formula  symmetry  functional  electrons per atom (filled shells, Ni 3d)  band centre from the Fermi level (filled shells, Ni 3d) [eV]  electrons per atom (filled shells, C 2p)  band centre from the Fermi level (filled shells, C 2p) [eV]  electrons per atom (filled shells, N 2p)  band centre from the Fermi level (filled shells, N 2p) [eV]
tetragonal CaNiCN  No. 129  DFT-r2SCAN  8.8  -2.59  3.1  -6.27  4.2  -5.08